DFT results

Crystal, Space group, System, Theory, Remark, Result
B1 tantalum carbide, -, "antimony replacing tantalum (Sb_Ta), 1/27 substitution", SG4, -, density of electronic states g(E) within roughly 0.4 eV on either side of the Fermi level 0.281 states/eV per atom
trigonal Mo3S4Se4Ti, P3m1, "bromine replacing sulfur (Br_S) (site 1 of 4), 1/16 substitution", HSE06+D3(BJ), -, density of electronic states g(E) within roughly 0.4 eV on either side of the Fermi level 0.153 states/eV per atom
monoclinic AgBaI3(001) surface, C2/m, 15.2 Å thick, GGA-PBEsol, -, electron affinity χ 2.54 eV
TaSiC2, Cm, "Ga substituting for Si (site 1 of 2), 1 in 12", r²SCAN, -, lattice parameter a 11.07 angstrom; unit cell dimension b 3.270 angstrom; unit-cell parameter c 6.141 angstrom; mean dopant–neighbour distance over the 4 closest atoms 2.041 angstrom; relative change in mean atomic volume 0.778 %
Mn4CoNi15, P4/mmm, -, r²SCAN, -, E_f -0.17 eV per atom
NiAs-type TiSe, P63/mmc, "(11-20) surface, 5.0 Å film", r2SCAN+SOC, -, density of electronic states g(E) within roughly 0.2 eV on either side of the Fermi level 0.936 states/eV per atom
trigonal ordered AlP0.75As0.25(11-20) surface, P3m1, 3.9 Å thick, HSE, -, specific surface energy 0.71 J/m2
tetragonal CeSi2 (cerium disilicide), I41/amd, "(110) surface, 10.0 Å thick", GGA-PBEsol, "doubtful: the average over energy may be far from the value at the Fermi level itself, and can even change the other way", density of electronic states g(E) within roughly 0.2 eV on either side of the Fermi level 2.034 states/eV per atom
tetragonal AuGa2LaPt, P4/nmm, -, PET-OMAD-S (machine-learned potential), -, E_f -0.85 eV per atom
orthorhombic NbO3Sr(001) surface, Pnma, 8.5 Å thick, GGA-PBEsol, -, work function 2.91 eV
tetragonal ordered Mg0.5Zn0.5SiP2, I-4, "gold replacing zinc (Au_Zn), 1/5 substitution", r2SCAN+rVV10, -, net spin magnetization integrated over the cell 0.989 μ_B; largest single-site spin moment (m_max) 0.159 μ_B
trigonal ordered HfS0.75SeTe0.25, P3m1, "lutetium replacing hafnium (Lu_Hf) (site 2 of 4), 1/12 substitution", r2SCAN+D3(BJ), -, substitution energy E_sub 0.03 eV
MgZr2Ir3, P4/mmm, -, r²SCAN, -, density of electronic states g(E) within roughly 0.2 eV on either side of the Fermi level 0.476 states/eV per atom
tetragonal GeSc2, P4/nmm, "tin replacing germanium (Sn_Ge), 1/8 substitution", r2SCAN+SOC, -, density of electronic states g(E) within roughly 0.4 eV on either side of the Fermi level 0.705 states/eV per atom
tetragonal Al4Ba2Ga3Ge, P-4m2, "neutral gallium on the aluminum site (Ga_Al) (site 3 of 3), 40-atom simulation cell", r²SCAN, -, average outward relaxation of the first-neighbor shell around the defect -0.006 angstrom; maximum displacement of a host atom from its unrelaxed position 0.029 angstrom
In3Ga5Se8, P3m1, "neutral Se vacancy (site 8 of 8), 64-atom cell", r2SCAN+D3(BJ), -, average outward relaxation of the first-neighbor shell around the defect -0.266 angstrom; maximum displacement of a host atom from its unrelaxed position 0.271 angstrom
rhombohedral Fe3MnNi(11-20) surface, R3m, 4.8 Å thick, GGA-PBEsol, doubtful, nearest-neighbor distance averaged over all atoms 2.347 angstrom; film thickness t from the outermost nuclear positions 3.910 angstrom; shortest interatomic contact 2.321 angstrom
rhombohedral PSr2(11-20) surface, R-3m, 8.8 Å thick, GGA-PBEsol, -, calculated energy gap 0.00 eV
KLaO2, P63/mmc, "neutral O vacancy, 32-atom cell, from the pure elements", HSE, doubtful: it includes the strain energy of another functional's geometry, formation enthalpy 6.57 eV
tetragonal IrLa2Pd, P4/mmm, "cobalt replacing iridium (Co_Ir), 1/8 substitution", r²SCAN, -, density of electronic states g(E) within roughly 0.4 eV on either side of the Fermi level 0.586 states/eV per atom
monoclinic In2N6Sc3Y, C2, "silicon replacing nitrogen (Si_N) (site 1 of 3), 1/18 substitution", r²SCAN, -, calculated widest DOS gap near the Fermi level EF 0.869 eV; calculated energy separation between the highest filled and lowest empty states 0.000 eV
B19 AuTi(100) surface, Pmma, 4.6 Å thick, r²SCAN, -, nearest-neighbor distance averaged over all atoms 2.729 angstrom; film thickness t from the outermost nuclear positions 2.485 angstrom; shortest interatomic contact 2.729 angstrom
InAu2SnBi, C2/m, -, r2SCAN+rVV10, doubtful: it includes the strain energy of another functional's geometry, E_f -0.10 eV per atom
CaTi2WO8, C2/m, "(110) surface, 14.1 Å film", PBEsol+DMFT, -, highest long-lived on-site d-electron moment in the paramagnetic (PM) phase 0.056 μ_B; largest instantaneous d-electron local moment 1.228 μ_B
tetragonal Co5Rh4, I4/mmm, -, MACE-MPA-0 (machine-learned potential), -, min. optical phonon freq. at Γ (imag. as negative) 108.7 1/cm
tetragonal Mo3Nb5, P4/mmm, -, HSE, doubtful: it includes the strain energy of another functional's geometry, E_f -0.12 eV per atom
rhombohedral GeI2La2, R-3m, "phosphorus replacing germanium (P_Ge), 1/7 substitution", r2SCAN+D3(BJ), -, lattice parameter a 4.446 angstrom; unit-cell parameter c 32.63 angstrom; mean dopant–neighbour distance over the 6 closest atoms 3.052 angstrom; relative change in mean atomic volume -1.145 %
orthorhombic BeGeN2(010) surface, Pna21, 14.8 Å thick, vdW-DF2, doubtful: it includes the strain energy of another functional's geometry, specific surface energy 1.87 J/m2
CaMgY2, -, "slab model of the (110) surface, approximately 8 Å thick, indexed in the ordered unit cell, with Ba on the outermost Ca sites", r²SCAN, -, work function 2.59 eV
orthorhombic Au3InPd2, Fddd, "gallium replacing indium (Ga_In), dopant: Ga, 25%", r²SCAN, -, lattice parameter a 5.803 angstrom; unit cell dimension b 8.024 angstrom; unit-cell parameter c 17.30 angstrom; mean dopant–neighbour distance over the 12 closest atoms 2.839 angstrom; relative change in mean atomic volume -1.112 %
Ba3CaO4, Pm-3m, -, r²SCAN, -, average volume per atom 19.8 A^3/atom
trigonal Ge7Sn5, P3, "aluminum replacing tin (Al_Sn) (next to 1 Ge and 3 Sn), 1/15 substitution", revTPSS, doubtful: it includes the strain energy of another functional's geometry, substitution energy E_sub 0.27 eV